Calculated properties

Crystal  Symmetry  System  Theory  Remark  Result
ordered Mg0.125Zn0.875Se  F-43m, #216  substitutional boron impurity at the zinc site, an ordered alloy, on the 24g site with 4 Se neighbours at a mean 2.46 Å  HSE06 + a hydrogenic model with r2SCAN's band mass  the host's gap may be too narrow; this method missed its lab check  (1+/0) charge transition level above the VBM 2.47 eV; (1+/0) charge transition level below the CBM 0.02 eV
argutite (germanium dioxide)  -  Hg-for-Ge substitution ($\mathrm{Hg_{Ge}}$), M$_{tot}$ = 0 μ_B at q = +2, M$_{tot}$ = 1 μ_B at q = +1  HISS  this method missed its lab check  (2+/1+) charge transition level above the VBM 0.43 eV; (2+/1+) charge transition level below the CBM 4.61 eV
cristobalite-like GeSe2  I-42d  Re on Ge's site  G₀W₀@r2SCAN + r2SCAN+rVV10 relaxation energies  spin-orbit coupling matters here, and is left out; less sure for a partly filled d or f shell; not converged with the cell's size; not checked against measurements  (1+/0) charge transition level above the VBM 1.05 eV
beta-Si3N4  P63/m  Mg on Si's site next to Si on N's site, on the N site with 3 Si neighbours at a mean 1.74 Å, net spin 1 μB at charge +2 and 0 μB at charge +1, in a metastable form at charge +1  HISS  it has rearranged away from the named sites; this method missed its lab check  (2+/1+) charge transition level above the VBM 3.72 eV; (2+/1+) charge transition level below the CBM 2.91 eV
ordered Mg$_{0.5}$Zn$_{0.5}$Se  P-4m2, No. 115  Ni-for-Zn substitution ($\mathrm{Ni_{Zn}}$), ordered alloy  hybrid DFT (HSE06)  less sure for a partly filled d or f shell; the host's gap may be too narrow; this method missed its lab check  (0/1−) charge transition level above the VBM 2.24 eV; (0/1−) charge transition level below the CBM 0.70 eV
ordered AlSb$_{0.75}$As$_{0.25}$  P-43m, No. 215  Ni-for-Al substitution ($\mathrm{Ni_{Al}}$), ordered alloy  DD-RSH-CAM  spin-orbit coupling matters here, and is left out; less sure for a partly filled d or f shell; this method missed its lab check  (0/1−) charge transition level above the VBM 0.06 eV; (0/1−) charge transition level below the CBM 1.41 eV
monoclinic hafnium oxide  -  W-Si pair ($\mathrm{W_{Hf}}$–$\mathrm{Si_{Hf}}$), N↑ − N↓ equivalent to 1 μB at q = -1 and 2 μB at q = -2, higher-lying local minimum at q = -2  DFT (r2SCAN)  may be a broken-symmetry spin state; this method missed its lab check  (1−/2−) charge transition level above the VBM 4.35 eV; (1−/2−) charge transition level below the CBM 0.23 eV
Si$_2$CN$_4$ (silicon carbodiimide nitride)  Aea2, No. 41  Ti-for-C substitution ($\mathrm{Ti_{C}}$)  hybrid DFT (HSE06)  less sure for a partly filled d or f shell; the carriers may be the host's own; a charge may not be stable; the host's gap may be too narrow; this method missed its lab check  (0/2−) charge transition level above the VBM 4.30 eV; (0/2−) charge transition level below the CBM 1.48 eV; (2−/3−) charge transition level above the VBM 5.02 eV; (2−/3−) charge transition level below the CBM 0.76 eV
monoclinic zirconia  -  Au-for-Zr substitution ($\mathrm{Au_{Zr}}$), M$_{tot}$ = 0 μ_B at q = -1, M$_{tot}$ = 1 μ_B at q = -2  HISS  this method missed its lab check  (1−/2−) charge transition level above the VBM 3.86 eV; (1−/2−) charge transition level below the CBM 2.28 eV
Sc_S defect in a free-standing 2H-WS$_2$ monolayer  -  -  r2SCAN+rVV10 with spin–orbit coupling  such values missed their lab check  (1+/0) charge transition level above the VBM 0.13 eV; (1+/0) charge transition level below the CBM 1.58 eV; ε(+1/0) vs. vacuum -5.59 eV; (0/1−) charge transition level above the VBM 1.35 eV; (0/1−) charge transition level below the CBM 0.36 eV; ε(0/-1) vs. vacuum -4.37 eV
wurtzite aluminum nitride  -  Os-for-Al substitution ($\mathrm{Os_{Al}}$), M$_{tot}$ = 2 μ_B at q = -1, M$_{tot}$ = 3 μ_B at q = -2  DFT (r2SCAN)  this method missed its lab check  (1−/2−) charge transition level above the VBM 3.89 eV; (1−/2−) charge transition level below the CBM 1.02 eV
interstitial Mo in a-SiOₓ with stoichiometry parameter x = 1.75  -  mean of per-cell minimum-energy sites  PBEsol on r2SCAN geometries  not checked against measurements; the glass is a bond-switching model; inside a band  (3+/2+) charge transition level above the VBM -1.03 eV
sphalerite (zinc sulfide)  -  Pt interstitial ($\mathrm{Pt_{i}}$)  DD-RSH-CAM  a lower state may be missing; spin-orbit coupling matters here, and is left out; less sure for a partly filled d or f shell; this method missed its lab check  (2+/0) charge transition level above the VBM 1.16 eV; (2+/0) charge transition level below the CBM 2.94 eV
diamond (carbon)  -  S-Mg pair ($\mathrm{S_{C}}$–$\mathrm{Mg_{C}}$), most stable configuration of each charge state  DD-r2SCAN  -  (1+/0) charge transition level above the VBM 1.20 eV; pressure coefficient of ε(+1/0) − E$_V$ 5 meV/GPa; pressure coefficient of E$_C$ − ε(+1/0) 1 meV/GPa
ordered In$_{0.25}$Al$_{0.75}$P  P-43m, No. 215  vanadium-for-Al substitution, ordered alloy  r2SCAN with HSE06 band edges  less sure for a partly filled d or f shell; the host's gap may be too narrow; this method missed its lab check  (1+/0) charge transition level above the VBM 0.49 eV; (1+/0) charge transition level below the CBM 1.91 eV; (0/1−) charge transition level above the VBM 1.99 eV; (0/1−) charge transition level below the CBM 0.41 eV
ordered GeSe$_{0.75}$S$_{0.25}$  P-1, No. 2  Ta-for-Ge substitution ($\mathrm{Ta_{Ge}}$), ordered alloy, 2i site coordinated by 1 S and 2 Se, mean distance 2.53 Å  DD-RSH-CAM  spin-orbit coupling matters here, and is left out; less sure for a partly filled d or f shell  (2+/1+) charge transition level above the VBM 0.34 eV; (2+/1+) charge transition level below the CBM 1.07 eV; (1+/0) charge transition level above the VBM 0.72 eV; (1+/0) charge transition level below the CBM 0.69 eV; (0/1−) charge transition level above the VBM 1.11 eV; (0/1−) charge transition level below the CBM 0.31 eV
anatase titanium dioxide  I4$_1$/amd, No. 141  Mn-for-Ti substitution ($\mathrm{Mn_{Ti}}$), M$_{tot}$ = 3 μ_B at q = 0, M$_{tot}$ = 4 μ_B at q = -1  DD-r2SCAN  -  (0/1−) charge transition level above the VBM 2.48 eV; (0/1−) charge transition level below the CBM 1.49 eV
diamond cubic Si  Fd-3m  Al on Si's site next to interstitial O, net spin 1 μB at charge 0 and 0 μB at charge -1  DD-r2SCAN  one charge is never the lowest (negative U)  (0/1−) charge transition level above the VBM 0.20 eV; (0/1−) charge transition level below the CBM 0.95 eV
α-quartz silica  -  Sn-C pair ($\mathrm{Sn_{Si}}$–$\mathrm{C_{Si}}$), most stable configuration of each charge state  DD-r2SCAN  its two charges lie on unlike sites or axes; not checked against measurements  (1+/0) charge transition level above the VBM 2.66 eV; pressure coefficient of ε(+1/0) − E$_V$ -86 meV/GPa; pressure coefficient of E$_C$ − ε(+1/0) 215 meV/GPa
wurtzite InN  P63mc  interstitial Pd  r2SCAN with HSE06 band edges  an unsure finite-size correction; a lower state may be missing; less sure for a partly filled d or f shell; this method missed its lab check  (2+/1+) charge transition level above the VBM 0.45 eV; (2+/1+) charge transition level below the CBM 0.23 eV
an extra Ru atom in amorphous TeO2  -  mean over cells' lowest sites  HSE06 on r2SCAN geometries  not checked against measurements; a learned potential made the glass  (4+/3+) charge transition level above the VBM 1.41 eV; (3+/1+) charge transition level above the VBM 1.79 eV; (1+/0) charge transition level above the VBM 2.45 eV; (0/1−) charge transition level above the VBM 2.65 eV
YAG (YAG)  Ia-3d, No. 230  Cu-for-Y substitution ($\mathrm{Cu_{Y}}$)  G₀W₀@r2SCAN + r2SCAN relaxation energies  less sure for a partly filled d or f shell; the host's gap may be too narrow; not converged with the cell's size; not checked against measurements  (1−/2−) charge transition level above the VBM 5.13 eV
2H-molybdenum ditelluride  P6$_3$/mmc, No. 194  Pt-for-Mo substitution ($\mathrm{Pt_{Mo}}$)  DD-RSH-CAM  spin-orbit coupling matters here, and is left out; less sure for a partly filled d or f shell; a charge may not be stable  (1−/2−) charge transition level above the VBM 1.03 eV; (1−/2−) charge transition level below the CBM 0.11 eV
CdI2-type hafnium disulfide  -  vanadium-for-Hf substitution  r2SCAN+rVV10 with HSE06 band edges  less sure for a partly filled d or f shell; this method missed its lab check  (1+/0) charge transition level above the VBM 0.31 eV; (1+/0) charge transition level below the CBM 1.54 eV; (0/1−) charge transition level above the VBM 0.65 eV; (0/1−) charge transition level below the CBM 1.21 eV